{"formula": "amorphous Ga2O3 (a-Ga2O3)", "case": "O atom (bonded to 3 Ga; 3.50 Å from the defect) at an O vacancy with one H 3.0 Å away (charge -1; as H on metal; the missing O was bonded to 3 Ga; the metals nearest to the vacant site are Ga at 1.0 Å, Ga at 1.8 Å, Ga at 2.5 Å, Ga at 3.0 Å and Ga at 3.2 Å)", "xc": "DFT-r2SCAN", "remark": "not checked against measurements; a learned potential made the glass; metals trap two of the electrons; includes a lasting rearrangement of the glass; without the cell's charged background, about 0.2 eV higher per unit of positive charge; with the core hole its sign may differ", "initial-state contribution to the O 1s binding energy shift from the average over O atoms in the defect-free film [eV]": 0.08, "initial-state O 1s core-level binding energy shift relative to the same atom in the defect-free structure [eV]": -0.06}
{"formula": "amorphous GaZnO_x (Ga/Zn = 1/1)", "case": "O atom (bonded to 2 Ga and 1 Zn; 2.04 Å from the defect) at an O vacancy (charge 0; the missing O was bonded to 2 Ga and 2 Zn; nearest metals Ga at 1.2 Å, Ga at 1.6 Å, Zn at 2.4 Å, Zn at 2.4 Å and Zn at 3.4 Å)", "xc": "DFT-r2SCAN", "remark": "such values missed their lab check; a learned potential made the glass", "¹⁷O NMR quadrupolar coupling parameter C_Q [MHz]": 5.50, "asymmetry ηQ of the quadrupole coupling tensor": 0.55}
{"formula": "amorphous 10:1:1 indium-gallium-zinc oxide", "case": "O atom (bonded to 3 In and 1 Ga; 2.79 Å from the defect) at an O vacancy with one H 2.6 Å away (charge -1; as H on metal; the missing O was bonded to 3 In; the metals nearest to the vacant site are In at 1.9 Å, In at 2.2 Å, In at 2.3 Å, In at 2.9 Å and Zn at 3.2 Å)", "xc": "HSE06 on r2SCAN geometries", "remark": "such values missed their lab check; a learned potential made the glass; it may ionize in a larger cell; metals trap two of the electrons, and in HSE06 such forms are almost never as stable as charge +1", "¹⁷O NMR quadrupolar coupling parameter C_Q [MHz]": 2.56}
{"formula": "diffusion of the B interstitial or interstitialcy along the Σ5 (310)[001] symmetric tilt grain boundary in diamond-cubic Si", "case": "charge state 0", "xc": "DFT-r2SCAN", "remark": "not checked against measurements; a filled level lies in the conduction band, so the defect's own charge may not be the cell's", "segregation energy ΔE_seg measured from the same defect in the bulk Si lattice (negative = attractive) [eV]": -1.05}
{"formula": "wurtzite AlN", "sg": "P63mc", "case": "Sc on Al's site next to a vacancy of Al, charge -2, spin 1/2, about C1 symmetry, nucleus: Sc with 5 N at 1.93 to 2.72 Å, part of the defect, 4.36 Å from the atom with the most spin", "xc": "DD-PBE0 on HSE06 geometries", "site spin magnetisation (Voronoi-cell integration) [electrons]": 0.001}
{"formula": "the reaction SiBr3CH3* → SiBr2CH3* + Br* on Si-terminated hexagonal MoSi2(10-11)", "xc": "rev-vdW-DF2", "remark": "the surface itself rearranges", "TS Si···Br distance (bond cleavage) [Å]": 2.57, "ν‡ (magnitude of the imaginary frequency, fixed slab) [cm^-1]": 76, "net QTAIM charge on the adsorbate in the transition state [e]": -0.26, "zero-point energy correction to the forward activation energy [eV]": -0.03}
{"formula": "cubic SrTiO3 (Pm-3m) with Cl at 1.23% of the O positions and a dopant density of 6.2 × 10²⁰ /cm³", "case": "periodic dopants in charge state q = 0, undoped lattice parameters from r2SCAN, w/o SOC", "xc": "TASK on r2SCAN geometries", "remark": "not checked against measurements; forms that distort the whole host were lower", "no. of mobile electrons per dopant atom": 1}
{"formula": "cubic scandium sesquioxide", "sg": "Ia-3, No. 206", "case": "magnesium substitutional on scandium paired with a nitrogen substitutional on oxygen, lowest-energy configuration for each charge state", "xc": "DFT-HSE06", "remark": "not checked against measurements", "E(+/2+) - E_VBM [eV]": 2.16, "pressure coefficient of ε(+2/+1) − EV [meV/GPa]": -25, "pressure coefficient of the (+2/+1) transition level relative to the conduction band, as depth below the CBM [meV/GPa]": 33}
{"formula": "α-cristobalite SiO2(101) with 4.9 single silanols per nm²", "case": "etch step (*O)3SiCl + HF(g) + H2O(g) → (*O)3SiF + HCl(g) + H2O(g) (HF replacing Cl, with H2O as the proton's relay), 1.63 nm² cell", "xc": "transition-state theory on rev-vdW-DF2//r2SCAN+rVV10", "remark": "r2SCAN+rVV10 missed its lab check on barriers", "log10 of the rate constant in s⁻¹ for reaction from the adsorbed state at 25 °C": -6.8, "log10 of the rate constant in s⁻¹ for reaction from the adsorbed state at 250 °C": 1.3, "log10 of the rate constant in s⁻¹ for reaction from the adsorbed state at 600 °C": 5.6}
{"formula": "dimerized Si0.5Ge0.5(100)-(2×1) with all dimer atoms singly capped by hydrogen", "case": "etch step (*Ge)(*Si)Si(OH)2 + H2O(g) + H2O(g) → (*Si)Si(OH)3 + *GeH + H2O(g) (H2O breaking the Si-Ge back bond, with a second H2O as the proton's relay; once the site has reacted with 1 H2O), reacting Si with initial Si–O 1.64, 1.65 Å, Si–Si 2.36 Å and Si–Ge 2.40 Å, 2.40 Å bond cleaved, 1.22 nm² supercell", "xc": "RPBE//r2SCAN+rVV10", "remark": "not checked against measurements; one random arrangement of the alloy", "co-adsorption energy of the two reactant molecules (negative if bound) [eV]": -0.47, "reaction energy ΔEr (free reactants → free products) [eV]": -0.06, "ΔE_rxn from isolated reactants to adsorbed products (before desorption) [eV]": -0.03, "desorption energy E_des of the volatile product [eV]": -0.03}
{"formula": "2×1-reconstructed Ge(001), otherwise Cl-terminated", "case": "reaction NH3(g) → NH2* + H* (dissociative adsorption) at the two atoms of one dimer (bare Ge and bare Ge), surface supercell of 2.56 nm²", "xc": "rev-vdW-DF2//r2SCAN+rVV10", "remark": "r2SCAN+rVV10 missed its lab check on barriers", "Ea (relative to the adsorbed state) [eV]": 1.81, "ΔETS with reactants at infinite separation as reference [eV]": 0.12, "Ea,rev [eV]": 0.97}
{"formula": "SiH2Cl2 adsorbed on Ni/Si-terminated NiSi(111) precovered with 1.9 (EtCp) per nm²", "case": "1.54 nm² cell", "xc": "RPBE//rev-vdW-DF2", "remark": "the same calculation in rev-vdW-DF2 missed its lab check on clean surfaces; an adsorbed state may be short-lived; the clean surface's cell may differ in width", "change in adsorbate binding energy from the clean surface (positive = weakened, negative = strengthened) [eV]": 0.10}